Simulation summary

LAK on r²SCAN geometries predicts that an H atom (neighbours In at 1.79 Å (which has 4 O), In at 2.29 Å (3 O); nearest O at 2.71 and 2.71 Å) at an O vacancy holding one H (charge 0; as H on metal; the missing O was bonded to 4 In; nearest metals In at 2.1 Å, In at 2.1 Å, In at 2.6 Å, In at 2.6 Å and In at 2.9 Å) in amorphous multicomponent oxide with In, Ga and Zn cations in a mole ratio of 3:1:1 (remark: a learned potential made the glass; it may ionize in a larger cell; this form is never the stable one in HSE06) has a site-projected s spin magnetisation (PAW sphere) of 0.006 electrons.
HSE06 on r²SCAN geometries gives a Zn atom (neighbours O at 1.97, 2.03, 2.05 and 2.10 Å; H at 1.76 Å; nearest metal Ga at 3.12 Å; 1.76 Å from the defect) at interstitial H (charge 0; as H on metal; nearest metals Zn at 1.7 Å, Zn at 1.8 Å, In at 3.0 Å, Zn at 3.1 Å and Ga at 3.5 Å) in a-InGaZnO4 (low density, 5.24 g/cc) (remark: a learned potential made the glass; the structure isn't a minimum in HSE06; this form is never the stable one in HSE06) a site-projected s spin magnetisation (PAW sphere) of -0.014 electrons, a spin-up minus spin-down p occupancy of the atom's PAW sphere of -0.004 electrons and a spin-up minus spin-down d occupation in the atom's PAW sphere of 0.068 electrons.
LAK on r²SCAN geometries gives a Ga atom (neighbours O at 1.89, 1.89 and 1.89 Å; nearest metal Ga at 3.03 Å; 2.33 Å from the defect) with the most spin in its sphere at an O vacancy holding one H (charge 0; as H on metal; the missing O was bonded to 3 Ga; nearest metals Ga at 1.6 Å, Ga at 1.9 Å, Ga at 2.3 Å, Ga at 3.4 Å and Ga at 3.6 Å) in amorphous In-Ga oxide (In:Ga = 1:5) (remark: a learned potential made the glass; this form is never the stable one in HSE06) a site-projected s spin magnetisation (PAW sphere) of 0.165 electrons, a spin-up minus spin-down p occupancy of the atom's PAW sphere of 0.125 electrons and a spin-up minus spin-down d occupation in the atom's PAW sphere of 0.001 electrons.
HSE06 on r²SCAN geometries gives a Ga atom (neighbours O at 1.80, 1.82 and 1.83 Å; nearest metal Ga at 3.06 Å; 1.78 Å from the defect) at an O vacancy (charge +1; the missing O was bonded to 3 Ga; nearest metals Ga at 1.8 Å, Ga at 2.0 Å, Ga at 2.1 Å, Zn at 3.3 Å and Zn at 3.6 Å) in non-crystalline Ga-Zn oxide of metal composition Ga:Zn = 1:1 (remark: a learned potential made the glass; this form is never the stable one in HSE06) a site-projected s spin magnetisation (PAW sphere) of 0.012 electrons, a spin-up minus spin-down p occupancy of the atom's PAW sphere of 0.028 electrons and a spin-up minus spin-down d occupation in the atom's PAW sphere of 0.014 electrons.
r²SCAN predicts that an O atom (neighbours Ga at 1.88 Å (which has 3 O), Ga at 1.92 Å (5 O), Ga at 1.93 Å (5 O); 2.9 Å from the defect) at an O vacancy (charge +1; the missing O was bonded to 3 Ga; nearest metals Ga at 1.8 Å, Ga at 1.9 Å, Ga at 2.2 Å, Ga at 3.4 Å and Ga at 3.5 Å) in amorphous Ga2O3 (remark: a learned potential made the glass; this form is never the stable one in HSE06) has a site-projected s spin magnetisation (PAW sphere) of 0.007 electrons and a spin-up minus spin-down p occupancy of the atom's PAW sphere of 0.069 electrons.
r²SCAN predicts that a Zn atom (neighbours O at 1.95, 1.97 and 2.04 Å; nearest metal Zn at 2.82 Å; 1.81 Å from the defect) with the most spin in its sphere at an O vacancy (charge +1; the missing O was bonded to 2 In and 2 Zn; nearest metals Zn at 1.8 Å, Zn at 1.9 Å, In at 2.2 Å, In at 2.6 Å and Ga at 3.3 Å) in amorphous In-Ga-Zn oxide (In:Ga:Zn = 2:1:2) (remark: a learned potential made the glass; it may ionize in a larger cell; this form is never the stable one in HSE06) has a site-projected s spin magnetisation (PAW sphere) of 0.050 electrons, a spin-up minus spin-down p occupancy of the atom's PAW sphere of 0.045 electrons and a spin-up minus spin-down d occupation in the atom's PAW sphere of 0.008 electrons.
LAK on r²SCAN geometries gives a Ga atom (neighbours O at 1.84, 1.84, 1.87 and 1.88 Å; nearest metal Ga at 3.02 Å; 2.66 Å from the defect) at interstitial H (charge 0; as H on metal; nearest metals Zn at 1.8 Å, Zn at 2.3 Å, Zn at 2.4 Å, Ga at 2.7 Å and Ga at 2.8 Å) in non-crystalline Ga-Zn oxide of metal composition Ga:Zn = 1:2 (remark: a learned potential made the glass; the structure isn't a minimum in HSE06; this form is never the stable one in HSE06) a site-projected s spin magnetisation (PAW sphere) of -0.003 electrons, a spin-up minus spin-down p occupancy of the atom's PAW sphere of -0.005 electrons and a spin-up minus spin-down d occupation in the atom's PAW sphere of 0.000 electrons.
LAK on r²SCAN geometries gives a Zn atom (neighbours O at 1.93, 1.97 and 2.01 Å; nearest metal Zn at 2.78 Å; 1.67 Å from the defect) with the most spin in its sphere at an O vacancy (charge +1; the missing O was bonded to 1 In and 2 Zn; nearest metals Zn at 1.7 Å, Zn at 1.9 Å, In at 2.1 Å, Zn at 3.4 Å and Zn at 3.5 Å) in amorphous In-Zn oxide (In:Zn = 1:1) (remark: a learned potential made the glass; this form is never the stable one in HSE06) a site-projected s spin magnetisation (PAW sphere) of 0.053 electrons, a spin-up minus spin-down p occupancy of the atom's PAW sphere of 0.058 electrons and a spin-up minus spin-down d occupation in the atom's PAW sphere of -0.002 electrons.
r²SCAN predicts that a Ga atom (neighbours O at 1.84, 1.86, 1.90, 1.97 and 2.24 Å; nearest metal Zn at 2.95 Å; 4.84 Å from the defect) at an O vacancy (charge +1; the missing O was bonded to 2 Ga and 1 Zn; nearest metals Ga at 1.7 Å, Zn at 2.0 Å, Ga at 2.6 Å, Zn at 3.4 Å and Ga at 3.5 Å) in amorphous In-Ga-Zn oxide (In:Ga:Zn = 1:2:1) (remark: a learned potential made the glass; this form is never the stable one in HSE06) has a site-projected s spin magnetisation (PAW sphere) of 0.005 electrons, a spin-up minus spin-down p occupancy of the atom's PAW sphere of 0.004 electrons and a spin-up minus spin-down d occupation in the atom's PAW sphere of 0.001 electrons.
LAK on r²SCAN geometries predicts that an H atom (neighbours Ga at 2.02 Å (which has 4 O); nearest O at 1.88 and 2.27 Å) with the most spin in its sphere at interstitial H (charge 0; as H on metal; nearest metals Ga at 2.0 Å, Ga at 2.4 Å, Ga at 2.9 Å, Ga at 3.0 Å and Ga at 3.0 Å) in non-crystalline Ga-Zn oxide of metal composition Ga:Zn = 5:1 (remark: a learned potential made the glass; this form is never the stable one in HSE06) has a site-projected s spin magnetisation (PAW sphere) of 0.301 electrons.
r²SCAN gives an In atom (neighbours O at 2.11, 2.18, 2.19 and 2.27 Å; nearest metal Zn at 3.01 Å; 2.17 Å from the defect) with the most spin in its sphere at an O vacancy (charge +1; the missing O was bonded to 2 In and 1 Zn; nearest metals Zn at 1.8 Å, In at 2.2 Å, In at 2.3 Å, Zn at 3.2 Å and Zn at 3.3 Å) in amorphous In-Zn oxide (In:Zn = 1:3) (remark: a learned potential made the glass; it may ionize in a larger cell; this form is never the stable one in HSE06) a site-projected s spin magnetisation (PAW sphere) of 0.111 electrons, a spin-up minus spin-down p occupancy of the atom's PAW sphere of 0.066 electrons and a spin-up minus spin-down d occupation in the atom's PAW sphere of 0.002 electrons.
r²SCAN predicts that an In atom (neighbours O at 2.06, 2.07, 2.08, 2.17 and 2.23 Å; nearest metal Ga at 3.05 Å; 2.83 Å from the defect) at an O vacancy holding two H (charge +1; as two H on metals; the missing O was bonded to 1 In and 3 Zn; nearest metals Zn at 1.8 Å, Zn at 2.1 Å, In at 2.1 Å, Zn at 2.6 Å and Zn at 3.5 Å) in amorphous In-Ga-Zn oxide (In:Ga:Zn = 1:1:2) (remark: a learned potential made the glass; this form is never the stable one in HSE06) has a site-projected s spin magnetisation (PAW sphere) of -0.001 electrons, a spin-up minus spin-down p occupancy of the atom's PAW sphere of -0.001 electrons and a spin-up minus spin-down d occupation in the atom's PAW sphere of 0.000 electrons.